Calculated properties

hexagonal Zn₃Mn [P6₃/mmc]; r²SCAN+SOC; MAE density: -0.055 MJ/m³; magnetocrystalline anisotropy energy: -0.019 meV per magnetic atom; spin contribution to the magnetization: 0.73 T